DFT results

ordered Sc<sub>0.5</sub>In<sub>0.5</sub>N (space group P4/mmm, No. 123) by PET-MAD-S 1.6 (machine-learned potential) → C<sub>44</sub> 134.6 GPa, VRH Poisson's ratio 0.236, isotropic aggregate V<sub>P</sub> 7.459 km/s, aggregate shear-wave velocity V<sub>S</sub> 4.386 km/s, θ<sub>D</sub>^el 632.5 K
Sc<sub>2</sub>AlN<sub>3</sub> (space group Immm, No. 71) by GGA-PBEsol → lattice parameter a 3.058 Å, unit-cell parameter b 4.413 Å, c 9.147 Å, calculated density 4.276 g cm⁻³, avg. NN distance r<sub>NN</sub> 2.125 Å, average distance between Al and its 6 nearest neighbours 2.130 Å
BeHgZnTe3 (space group Cm), (010) surface, 6.4 Å film by GGA-PBEsol → γ<sub>surf</sub> 0.31 J/m2
CuNiZn<sub>2</sub>S<sub>8</sub> (space group P-1, No. 2) by PET-OMat-S (machine-learned potential) → atomic volume 16.8 A^3/atom
ordered Mg<sub>0.5</sub>Zn<sub>0.5</sub>Se (space group P3m1, No. 156) by GGA-PBEsol → hole conductivity effective mass (directional harmonic mean) 0.337 mₑ, Hill-averaged shear modulus G<sub>H</sub> 19.24 GPa, Hill Young's modulus E<sub>H</sub> 51.70 GPa, C<sub>11</sub> 82.39 GPa, C<sub>12</sub> 43.37 GPa
AlB<sub>3</sub>N<sub>2</sub>P<sub>2</sub> (space group Cm, No. 8), (010) surface plane, 6.1 Å slab by r²SCAN → ionization energy 4.98 eV
2H-SiC (space group P63mc), neutral C-on-Si antisite, under -0.75% of biaxial strain in the (0001) plane, 48-atom cell by HSE06@PBE → calculated widest band gap in the vicinity of the Fermi level 3.148 eV, calculated HOMO-LUMO energy gap ΔE<sub>HL</sub> 3.148 eV [measured: undoped SiC (2H, P63mc): band gap 3.3 eV (indirect)]
AsPI<sub>6</sub> (space group R3, No. 146) by r2SCAN+D3(BJ) → atomic volume 39.5 A^3/atom
HfO2 (space group Pca21), (100) surface, 10.5 Å film by HSE06@PBE → calculated VBM–CBM gap 5.91 eV [measured: HfO2 (phase not stated): band gap 6.0 eV (gate oxide)]
AgCu, (001) surface slab, film thickness ~9 Å by optB86b-vdW → average DOS within approximately ±0.2 eV of the Fermi level 0.284 states/eV per atom
ordered In<sub>0.5</sub>Al<sub>0.25</sub>Ga<sub>0.25</sub>P (space group Cm, No. 8), (010) surface plane, 6.1 Å slab by SevenNet-l3i5 (machine-learned potential) → γ<sub>surf</sub> 0.70 J/m2
ordered Hf<sub>0.5</sub>Ti<sub>0.5</sub>SeTe (space group P2/m, No. 10), nanosheet, 2 layers thick by PBE+D3(BJ) → average DOS within approximately ±0.2 eV of the Fermi level 0.282 states/eV per atom